Computed values

## YSc₃In₂P₂N₄ (C2/m)
DFT (PBEsol) results
remark: doubtful: the cell and its end members may not have kept one structure
energy of mixing ΔE_mix (reference states: YSc₃In₂N₆ and YSc₃In₂P₆, both in space group C2/m): 191.7 meV/atom